Computed values

The band of the Si-Cl stretch of Cl bonded to Si (one mode per cell) at the reacting site before the step SiCl2(g) + Cl* → SiCl3* (at a surface Si atom) on Cl-covered Si(110) (1.3 nm² cell) was studied in DFT (PBEsol) (remark: not checked against measurements), where its integrated IR absorption intensity per cell, polarised along the surface normal equals 6.0 km/mol.
The band of the rock of NH2 bonded to Si (mixed with the motion of the slab's own bonds; 3 modes per cell) at the reacting site before the step N-H* + Hf(NEtMe)4 → N-Hf(NEtMe)3* + HNEtMe on NH₂-terminated α-cristobalite SiO₂(101) (4.9 NH₂/nm²) (in-plane cell area of 1.6 nm²) was studied in rev-vdW-DF2 (remark: not checked against measurements; one of several forms of this termination), where its integrated IR absorption intensity per cell, polarised along the surface normal equals 3.5 km/mol.